Relaxed structures from a DFT study of interstitial Zn at the As core of the Frank partial of vacancy type in GaAs (F-43m)

They can include metastable forms and reference structures, such as a clean host or a free molecule. Learned potentials proposed many of the starting structures, and made any amorphous part.

The defect in the dipole's cell (As308Ga308Zn), relaxed in r2SCAN:
617
Lattice="21.3215 -21.2769 -1.8854 20.0624 21.2769 1.9412 0 0 16.0337" pbc="T T T"
As 23.968 -11.876 0.048
Ga 26.287 -11.041 0.027
As 26.292 -8.584 0.031
Ga 28.539 -7.616 0.006
As 33.069 -7.458 0.032
Ga 7.856 -6.648 0.048
As 28.515 -5.208 0.021
As 14.835 -4.946 0.047
Ga 24.011 -4.544 0.04
As 7.896 -4.18 0.047
Ga 30.558 -3.882 0.033
As 35.278 -3.737 0.049
Ga 3.354 -2.955 0.028
As 24.107 -2.11 0.038
Ga 29.545 -1.7 0.034
Ga 26.369 -1.224 0.021
As 3.504 -0.47 0.029
As 37.704 -0.357 0.047
As 19.101 -18.344 0.089
Ga 21.487 -17.581 0.092
As 21.58 -15.118 0.07
Ga 23.937 -14.339 0.057
Ga 16.943 -14.1 0.075
As 17 -11.635 0.068
Ga 19.345 -10.948 0.063
Ga 12.426 -10.389 0.065
As 19.38 -8.498 0.06
As 12.437 -7.93 0.069
Ga 21.701 -7.754 0.051
Ga 14.808 -7.38 0.053
Ga 35.272 -6.264 0.051
As 21.71 -5.309 0.052
Ga 17.185 -4.323 0.06
Ga 10.258 -3.65 0.105
Ga 37.635 -2.853 0.054
As 17.231 -1.904 0.071
Ga 19.551 -1.171 0.056
Ga 8.281 0.251 0.098
Ga 14.992 2.139 0.23
As 10.355 -1.181 0.345
Ga 12.75 -0.579 0.256
As 12.647 1.78 0.885
Ga 9.47 7.568 1.788
As 7.351 6.19 1.942
As 14.094 7.657 1.925
As 9.531 10.027 1.875
As 16.307 11.027 1.949
Ga 11.684 11.331 1.912
Ga 27.452 -14.285 2.038
As 27.47 -11.785 2.041
Ga 29.684 -10.623 2.014
As 29.76 -8.161 2.031
Ga 25.152 -7.767 2.038
Ga 31.892 -6.786 2.039
As 25.155 -5.316 2.039
Ga 27.413 -4.387 2.024
As 31.888 -4.277 2.039
As 4.484 -3.841 2.038
Ga 6.865 -3.165 2.042
Ga 34.052 -2.937 2.046
As 27.733 -1.956 2.027
Ga 22.995 -1.249 2.043
As 34.061 -0.308 2.038
Ga 38.948 0.452 2.046
Ga 31.872 0.993 2.028
As 22.995 1.179 2.045
Ga 25.301 1.954 2.032
As 4.95 2.822 2.015
As 32.154 3.476 2.02
Ga 7.361 3.618 2.027
Ga 34.538 4.03 2.022
As 25.304 4.361 2.023
As 18.546 4.527 2.044
Ga 27.648 4.929 2.02
Ga 20.832 5.306 2.026
As 34.65 6.517 2.01
As 27.726 7.363 2.004
As 20.847 7.744 1.992
Ga 30.104 7.867 2.006
Ga 23.161 8.48 1.996
Ga 16.339 8.585 1.963
As 30.123 10.325 1.998
As 23.185 10.923 1.981
Ga 25.524 11.602 1.989
Ga 18.612 11.867 1.964
As 25.555 14.048 1.98
As 18.636 14.323 1.954
Ga 20.976 15.105 1.965
As 21.044 17.565 1.956
As 22.666 -18.406 2.104
Ga 17.931 -17.491 2.091
As 25.11 -15.143 2.069
As 18.06 -15.013 2.077
Ga 20.42 -14.277 2.074
As 20.478 -11.815 2.064
As 13.545 -11.331 2.061
Ga 22.814 -11.045 2.053
Ga 15.897 -10.713 2.07
As 22.843 -8.587 2.051
As 15.921 -8.262 2.067
As 8.964 -7.571 2.057
Ga 18.269 -7.62 2.063
Ga 11.328 -7.01 2.085
As 18.293 -5.183 2.064
As 11.358 -4.554 2.122
Ga 20.608 -4.452 2.056
Ga 13.753 -4.126 2.077
As 20.686 -2.015 2.053
As 13.802 -1.733 2.143
Ga 16.151 -1.082 2.108
As 7.049 -0.641 2.078
Ga 4.738 0.324 2.052
As 16.279 1.315 2.104
Ga 18.539 2.098 2.068
Ga 14.002 5.264 2.127
As 11.576 4.748 2.537
As 12.756 1.507 3.395
As 10.849 6.884 3.662
Ga 12.897 8.28 3.906
As 12.89 10.712 3.923
As 15.146 14.249 3.943
As 17.5 17.598 3.947
As 19.967 20.877 3.94
Ga 26.271 -11.037 4.045
As 26.281 -8.578 4.046
Ga 28.514 -7.582 4.027
As 33.073 -7.47 4.042
As 28.499 -5.184 4.038
Ga 24.017 -4.546 4.046
Ga 30.555 -3.879 4.041
As 35.276 -3.738 4.048
Ga 3.336 -2.961 4.033
As 24.112 -2.112 4.046
Ga 29.543 -1.698 4.019
Ga 26.374 -1.229 4.04
As 3.451 -0.476 4.021
As 37.701 -0.355 4.047
Ga 1.127 0.399 4.006
As 30.535 0.499 4.038
Ga 35.353 0.513 4.032
As 26.403 1.151 4.044
Ga 15.055 2.111 4.035
As 8.551 2.612 4.043
As 35.613 3.044 4.029
Ga 3.736 3.657 3.998
As 28.737 4.119 4.043
As 21.921 4.454 4.038
Ga 31.124 4.481 4.037
Ga 24.225 5.194 4.043
Ga 17.437 5.348 4.046
As 31.211 6.939 4.016
Ga 33.574 7.485 4.014
As 24.273 7.623 4.001
As 17.44 7.78 3.987
Ga 26.612 8.276 3.988
Ga 19.736 8.586 3.997
As 26.64 10.709 3.987
As 19.747 11.034 3.975
Ga 29.014 11.249 4.001
Ga 15.13 11.771 3.952
Ga 22.073 11.795 3.983
As 22.113 14.251 3.973
Ga 24.465 14.964 3.986
Ga 17.464 15.129 3.955
Ga 19.868 18.4 3.955
As 19.095 -18.343 4.101
Ga 21.481 -17.579 4.106
As 21.573 -15.117 4.084
Ga 23.928 -14.337 4.074
Ga 16.942 -14.108 4.079
As 23.957 -11.873 4.063
As 17.001 -11.643 4.069
Ga 19.347 -10.951 4.069
Ga 12.443 -10.412 4.065
As 19.383 -8.502 4.064
As 12.464 -7.966 4.059
Ga 21.705 -7.757 4.056
Ga 14.823 -7.379 4.088
Ga 7.859 -6.636 4.057
Ga 35.272 -6.265 4.056
As 21.716 -5.312 4.056
As 14.855 -4.944 4.103
Ga 17.204 -4.332 4.082
As 7.9 -4.161 4.06
Ga 37.632 -2.851 4.06
As 17.289 -1.914 4.089
Ga 19.591 -1.167 4.066
Ga 12.715 -0.78 4.144
As 19.577 1.264 4.096
Ga 21.873 2.02 4.052
As 15.176 4.505 4.088
Ga 10.272 -3.647 4.179
Ga 8.227 0.11 4.15
Ga 11.027 3.095 4.251
As 10.35 -1.224 4.809
Ga 28.616 1.829 4.799
Ga 9.555 7.326 5.785
As 9.596 9.875 5.831
As 7.343 6.146 5.9
As 13.994 7.524 5.938
Ga 11.683 11.31 5.925
Ga 27.487 -14.308 6.044
As 27.485 -11.802 6.034
Ga 29.714 -10.668 5.956
As 29.773 -8.19 6.004
Ga 31.89 -6.784 6.038
Ga 27.409 -4.378 6.046
As 31.889 -4.271 6.046
As 4.464 -3.849 6.041
As 27.747 -1.951 6.045
As 34.125 -0.338 6.048
Ga 4.647 0.341 6.029
Ga 31.934 0.871 6.039
Ga 25.231 1.914 6.04
As 4.942 2.822 5.998
As 32.152 3.412 6.029
Ga 7.37 3.597 6.015
Ga 34.524 4.019 6.031
As 25.346 4.343 6.028
Ga 27.674 5.062 6.025
Ga 20.813 5.293 6.042
As 34.648 6.506 6.02
As 27.711 7.459 6.012
As 20.859 7.735 5.998
Ga 30.106 7.882 6.015
Ga 16.25 8.515 5.98
Ga 23.17 8.482 6.003
As 30.134 10.334 6.007
As 23.188 10.923 5.989
As 16.28 10.978 5.961
Ga 25.532 11.585 5.997
Ga 18.589 11.842 5.975
As 25.562 14.039 5.99
As 18.621 14.304 5.964
Ga 20.962 15.093 5.973
As 21.029 17.556 5.964
As 22.678 -18.405 6.111
Ga 17.928 -17.489 6.102
As 25.129 -15.144 6.072
As 18.055 -15.009 6.09
Ga 20.414 -14.275 6.087
As 20.474 -11.811 6.077
As 13.546 -11.338 6.075
Ga 22.808 -11.041 6.068
Ga 15.903 -10.739 6.078
As 22.839 -8.583 6.065
As 15.937 -8.296 6.075
Ga 25.147 -7.761 6.052
As 8.974 -7.574 6.06
Ga 18.278 -7.635 6.074
Ga 11.361 -7.1 6.074
As 25.151 -5.311 6.054
As 18.309 -5.203 6.076
As 11.416 -4.671 6.079
Ga 20.618 -4.464 6.065
Ga 13.751 -4.012 6.1
Ga 6.834 -3.169 6.063
Ga 34.069 -2.952 6.054
As 20.696 -2.03 6.068
As 13.863 -1.565 6.146
Ga 22.998 -1.26 6.055
Ga 16.216 -1.033 6.089
As 6.909 -0.638 6.083
Ga 38.934 0.453 6.059
As 22.955 1.167 6.052
As 16.071 1.369 6.138
Ga 18.402 2.109 6.082
As 18.514 4.536 6.07
Ga 13.9 5.075 6.073
As 12.107 3.434 6.383
Ga 28.616 1.83 7.273
As 10.38 -1.191 7.35
As 10.702 6.862 7.841
Ga 12.829 8.2 7.934
As 12.872 10.661 7.934
Ga 26.286 -11.041 8.045
As 26.291 -8.583 8.049
Ga 28.538 -7.616 8.024
As 33.068 -7.458 8.048
As 28.513 -5.207 8.039
As 7.915 -4.169 8.05
Ga 10.283 -3.627 7.976
Ga 3.335 -2.958 8.04
Ga 29.545 -1.7 8.05
Ga 26.371 -1.224 8.043
As 3.446 -0.471 8.036
Ga 8.315 0.203 7.959
Ga 1.125 0.401 8.023
As 30.534 0.499 8.037
As 26.404 1.155 8.035
As 8.58 2.82 8.042
As 35.611 3.044 8.039
Ga 3.756 3.657 8.001
As 28.736 4.123 8.013
As 21.929 4.452 8.04
Ga 31.124 4.479 8.018
Ga 24.231 5.193 8.015
As 31.211 6.936 8.017
Ga 33.574 7.48 8.022
As 24.272 7.623 8.013
As 17.449 7.78 7.981
Ga 26.611 8.274 8.033
Ga 19.742 8.584 7.991
As 26.64 10.707 8.012
As 19.748 11.031 7.98
Ga 29.012 11.246 8.009
Ga 15.108 11.755 7.956
Ga 22.072 11.792 7.99
As 15.137 14.241 7.951
As 22.108 14.246 7.98
Ga 24.458 14.958 7.986
Ga 17.456 15.124 7.963
As 17.492 17.596 7.955
Ga 19.861 18.4 7.964
As 19.956 20.879 7.955
As 19.1 -18.343 8.107
Ga 21.486 -17.58 8.11
As 21.579 -15.117 8.089
Ga 23.936 -14.338 8.077
Ga 16.943 -14.102 8.095
As 23.967 -11.875 8.067
As 17.001 -11.637 8.09
Ga 19.346 -10.949 8.084
Ga 12.436 -10.426 8.084
As 19.381 -8.5 8.084
As 12.462 -7.981 8.083
Ga 21.703 -7.754 8.072
Ga 14.825 -7.4 8.069
Ga 7.866 -6.641 8.06
Ga 35.271 -6.264 8.068
As 21.713 -5.309 8.075
As 14.865 -4.97 8.066
Ga 24.013 -4.544 8.061
Ga 17.208 -4.335 8.078
Ga 30.556 -3.882 8.052
As 35.276 -3.737 8.067
Ga 37.632 -2.852 8.073
As 24.11 -2.11 8.063
As 17.288 -1.917 8.085
Ga 19.592 -1.173 8.076
Ga 12.708 -0.59 8.111
As 37.701 -0.356 8.07
Ga 35.354 0.513 8.064
As 19.583 1.258 8.053
Ga 21.876 2.018 8.055
As 15.116 4.52 8.116
Ga 17.392 5.35 8.079
Ga 14.967 2.116 8.234
Ga 10.728 4.356 8.157
As 12.613 1.743 8.889
Ga 9.469 7.569 9.8
As 14.093 7.656 9.939
As 9.53 10.027 9.891
Ga 11.683 11.331 9.928
Ga 29.685 -10.624 10.031
As 29.76 -8.161 10.048
As 11.361 -4.566 10.021
Ga 27.413 -4.388 10.044
As 4.485 -3.84 10.041
Ga 6.865 -3.167 10.041
As 27.734 -1.957 10.049
As 13.802 -1.734 10.027
As 7.048 -0.642 9.977
Ga 4.738 0.326 10.004
Ga 31.872 0.992 10.047
Ga 25.301 1.953 10.05
As 4.953 2.823 10.02
As 32.154 3.475 10.038
Ga 7.365 3.618 10.021
Ga 34.538 4.029 10.042
As 25.303 4.36 10.04
Ga 27.647 4.926 10.036
Ga 20.832 5.306 10.041
As 7.352 6.189 9.95
As 34.65 6.515 10.033
As 27.724 7.359 10.021
As 20.848 7.745 10.009
Ga 30.102 7.862 10.023
Ga 23.161 8.481 10.013
Ga 16.338 8.584 9.978
As 30.125 10.318 10.014
As 23.187 10.924 9.998
As 16.305 11.025 9.965
Ga 25.527 11.605 10.004
Ga 18.61 11.865 9.98
As 25.562 14.052 9.993
As 18.631 14.32 9.97
Ga 20.97 15.102 9.98
As 21.031 17.562 9.972
As 22.676 -18.408 10.119
Ga 17.933 -17.492 10.111
As 25.115 -15.149 10.085
As 18.06 -15.013 10.098
Ga 20.421 -14.278 10.095
Ga 27.456 -14.291 10.052
As 20.479 -11.815 10.086
As 27.472 -11.789 10.056
As 13.545 -11.332 10.093
Ga 22.814 -11.045 10.073
Ga 15.897 -10.714 10.092
As 22.843 -8.588 10.072
As 15.921 -8.262 10.096
Ga 25.152 -7.768 10.057
As 8.963 -7.573 10.068
Ga 18.269 -7.62 10.087
Ga 11.329 -7.018 10.05
Ga 31.892 -6.787 10.057
As 25.155 -5.317 10.06
As 18.294 -5.183 10.094
Ga 20.609 -4.452 10.08
As 31.889 -4.277 10.057
Ga 13.754 -4.129 10.071
Ga 34.052 -2.937 10.064
As 20.687 -2.015 10.088
Ga 22.996 -1.249 10.07
Ga 16.15 -1.082 10.073
As 34.061 -0.308 10.058
Ga 38.947 0.453 10.072
As 22.995 1.178 10.063
As 16.277 1.315 10.105
Ga 18.538 2.098 10.076
As 18.545 4.527 10.059
Ga 14 5.263 10.141
As 11.573 4.749 10.549
As 12.792 1.535 11.4
As 10.333 -1.223 11.73
As 10.848 6.883 11.676
Ga 12.898 8.278 11.921
As 12.89 10.71 11.939
Ga 28.515 -7.583 12.045
Ga 10.247 -3.671 12.031
Ga 3.354 -2.957 12.045
Ga 29.544 -1.698 12.035
Ga 12.755 -0.779 12.006
As 3.51 -0.474 12.028
Ga 8.189 0.147 12.02
Ga 1.165 0.395 12.024
Ga 15.079 2.132 12.043
As 8.551 2.632 12.044
As 35.614 3.045 12.049
Ga 3.745 3.65 12.011
As 31.21 6.939 12.034
Ga 33.573 7.484 12.039
As 24.272 7.622 12.017
As 17.443 7.787 12.003
Ga 26.611 8.274 12.003
Ga 19.739 8.589 12.014
As 26.639 10.707 12.002
As 19.748 11.036 11.991
Ga 29.013 11.247 12.014
Ga 15.13 11.771 11.968
Ga 22.074 11.796 11.999
As 15.146 14.248 11.96
As 22.113 14.252 11.987
Ga 24.465 14.964 11.996
Ga 17.464 15.129 11.973
As 17.499 17.598 11.965
Ga 19.868 18.4 11.975
As 19.967 20.878 11.972
As 19.103 -18.344 12.118
Ga 21.49 -17.584 12.123
As 21.578 -15.121 12.101
Ga 23.933 -14.342 12.091
Ga 16.942 -14.106 12.099
As 23.96 -11.877 12.08
As 17 -11.641 12.092
Ga 19.346 -10.95 12.089
Ga 26.274 -11.041 12.062
Ga 12.433 -10.38 12.085
As 26.284 -8.581 12.064
As 19.381 -8.5 12.087
As 12.441 -7.922 12.074
Ga 21.704 -7.756 12.077
As 33.074 -7.471 12.058
Ga 14.807 -7.361 12.105
Ga 7.848 -6.647 12.07
Ga 35.273 -6.266 12.074
As 21.714 -5.311 12.079
As 28.501 -5.185 12.056
As 14.827 -4.921 12.123
Ga 24.015 -4.546 12.066
Ga 17.182 -4.32 12.099
As 7.88 -4.177 12.063
Ga 30.556 -3.879 12.059
As 35.278 -3.738 12.065
Ga 37.635 -2.852 12.079
As 24.109 -2.113 12.072
As 17.232 -1.9 12.103
Ga 19.552 -1.165 12.086
Ga 26.372 -1.23 12.062
As 37.703 -0.355 12.071
As 30.533 0.5 12.056
Ga 35.355 0.513 12.053
As 26.402 1.151 12.063
As 19.568 1.265 12.109
Ga 21.866 2.018 12.067
As 28.736 4.119 12.06
As 15.185 4.521 12.102
As 21.918 4.452 12.053
Ga 31.123 4.48 12.054
Ga 24.223 5.192 12.059
Ga 17.445 5.357 12.062
Ga 11.037 3.095 12.263
Ga 28.614 1.829 12.817
Ga 9.557 7.326 13.802
As 9.597 9.875 13.848
As 7.347 6.144 13.917
Ga 11.685 11.309 13.942
Ga 29.715 -10.669 13.973
As 29.774 -8.191 14.02
Ga 4.731 0.323 14.047
As 4.955 2.814 14.015
As 32.152 3.412 14.047
Ga 7.369 3.596 14.032
As 25.345 4.343 14.045
Ga 27.673 5.064 14.042
As 34.648 6.509 14.043
As 13.994 7.523 13.955
As 27.711 7.461 14.028
As 20.859 7.734 14.015
Ga 30.107 7.886 14.032
Ga 16.25 8.517 13.997
Ga 23.169 8.48 14.02
As 30.131 10.34 14.023
As 23.186 10.921 14.006
As 16.282 10.98 13.978
Ga 25.529 11.581 14.012
Ga 18.591 11.844 13.991
As 25.554 14.033 14.002
As 18.626 14.307 13.98
Ga 20.968 15.097 13.989
As 21.042 17.56 13.98
As 22.688 -18.407 14.129
Ga 17.931 -17.49 14.118
As 25.134 -15.151 14.089
As 18.057 -15.01 14.106
Ga 20.416 -14.277 14.102
Ga 27.49 -14.312 14.063
As 20.476 -11.813 14.093
As 27.487 -11.805 14.052
As 13.537 -11.316 14.093
Ga 22.81 -11.042 14.083
Ga 15.896 -10.726 14.095
As 22.841 -8.585 14.081
As 15.923 -8.281 14.092
Ga 25.149 -7.763 14.068
As 8.967 -7.564 14.077
Ga 18.267 -7.626 14.091
Ga 11.337 -7.015 14.088
Ga 31.892 -6.785 14.054
As 25.154 -5.312 14.071
As 18.291 -5.192 14.093
As 11.344 -4.558 14.089
Ga 20.605 -4.46 14.082
Ga 27.411 -4.379 14.063
As 31.891 -4.272 14.062
Ga 13.704 -3.981 14.117
As 4.485 -3.839 14.057
Ga 6.862 -3.163 14.08
Ga 34.069 -2.953 14.071
As 20.668 -2.026 14.085
As 27.749 -1.951 14.062
Ga 22.978 -1.258 14.072
Zn 10.421 -1.183 14.055
Ga 16.128 -1.025 14.105
As 7.043 -0.629 14.097
As 34.123 -0.339 14.065
Ga 38.951 0.452 14.075
Ga 31.932 0.872 14.056
As 22.949 1.168 14.068
Ga 25.227 1.914 14.057
Ga 18.397 2.107 14.099
Ga 34.524 4.021 14.051
As 18.514 4.535 14.087
Ga 13.906 5.073 14.091
Ga 20.813 5.292 14.059
As 13.736 -1.525 14.162
As 16.061 1.378 14.156
As 12.11 3.429 14.404
Ga 28.615 1.831 15.289
As 10.703 6.865 15.86
Ga 1.163 0.396 16.038
Ga 3.765 3.65 16.021
As 28.736 4.125 16.029
Ga 31.124 4.482 16.035
Ga 24.23 5.193 16.032
As 31.21 6.94 16.034
Ga 33.57 7.495 16.039
As 24.272 7.623 16.03
As 17.454 7.789 15.998
Ga 12.831 8.201 15.953
Ga 26.612 8.277 16.05
Ga 19.747 8.59 16.008
As 12.874 10.662 15.952
As 26.64 10.71 16.028
As 19.752 11.037 15.997
Ga 29.013 11.254 16.026
Ga 15.11 11.756 15.974
Ga 22.076 11.797 16.006
As 15.14 14.242 15.968
As 22.115 14.253 15.996
Ga 24.467 14.964 16.003
Ga 17.461 15.126 15.98
As 17.501 17.598 15.972
Ga 19.874 18.401 15.981
As 19.983 20.878 15.972
As 30.532 0.5 16.054
Ga 35.355 0.512 16.077
As 26.402 1.155 16.051
As 19.574 1.26 16.072
Ga 21.871 2.016 16.073
As 8.577 2.839 16.076
As 35.613 3.043 16.055
As 15.13 4.538 16.135
As 21.927 4.451 16.058
Ga 17.403 5.362 16.095
Ga 10.738 4.363 16.182
